Calculated properties

compound  space group  theory  formation energy [eV/atom]
strontium rhodium oxide SrRhO2  Cmcm, #63  DFT (r2SCAN)  -1.86
lanthanum platinum telluride La6Pt3Te  P2_1/m, #11  DFT (r2SCAN)  -1.12
Y-Mg-Rh compound Y3Mg9Rh2  Immm, #71  DFT (r2SCAN)  -0.22
palladium chromium telluride PdCrTe6  P-1, #2  r²SCAN+rVV10  -0.17
C18H13BrN2O2  Pc, #7  r²SCAN+rVV10  -0.08
Sc-Pd compound Sc3Pd2  P4/mbm, #127  DFT (r2SCAN)  -0.70
La5Si2Sb  I4/mcm, #140  DFT (r2SCAN)  -0.85
FeSnWO6  C2/c  r²SCAN+U  -1.92
Sc-Mg-Zr compound Sc3MgZr2  P4/mmm, #123  DFT (r2SCAN)  0.00
Sn2SeS3  Cm  r²SCAN+rVV10  -0.49
Pd-Cu-Ag-Au compound PdCuAgAu  P4mm, #99  DFT (r2SCAN)  -0.10
VTeSe4  P-1, #2  r²SCAN+rVV10  -0.36
cesium yttrium plutonium telluride Cs3Y2PuTe6  C2/m, #12  r²SCAN+rVV10  -1.60
Ag-Ga-Al compound AgGaAl2  C2/c, #15  DFT (r2SCAN)  0.05
scandium rhodium germanide ScRh2Ge  Cmcm, #63  DFT (r2SCAN)  -0.88
K2Se2S  Cmc2_1, #36  r²SCAN+rVV10  -0.93
Rb2TcBr2Cl4  I4/mmm, #139  r²SCAN+rVV10  -1.60
magnesium aluminum selenide MgAl2Se4  I-42m, #121  r²SCAN+rVV10  -1.13
Mo-Rh-Pt compound MoRh6Pt2  C2/m, #12  DFT (r2SCAN)  -0.15
Nb2Mo4Zn3C3  C2/c  DFT (r2SCAN)  -0.19
lanthanum aluminum telluride La3AlTe6  Cmc2_1, #36  r²SCAN+rVV10  -1.51
FeSc2VO6  P1  r²SCAN+U  -2.98
CrRhSbO6  P4_2nm, #102  r²SCAN+U  -1.66
Y-Zn-Ga compound Y2Zn2Ga  C2/m, #12  DFT (r2SCAN)  -0.52
calcium bismuth copper selenide CaBiCuSe3  P2_1/m, #11  r²SCAN+rVV10  -0.94
lanthanum zinc silicide La2Zn5Si3  P4mm, #99  DFT (r2SCAN)  -0.50
C8H12Cl4N4Sn  P21/c  r²SCAN+rVV10  -0.22
Sr5Cr3O12F  P6_3, #173  r²SCAN+U  -2.80
Ti-V-Ir compound Ti4VIr3  I4/mmm, #139  DFT (r2SCAN)  -0.83
BaLaI5  P21/m  r²SCAN+rVV10  -1.85
Gd-Cd-Sn compound GdCdSn2  P4/mmm, #123  DFT (r2SCAN)  -0.46
potassium actinium telluride KAcTe2  P6_3/mmc, #194  r²SCAN+rVV10  -1.75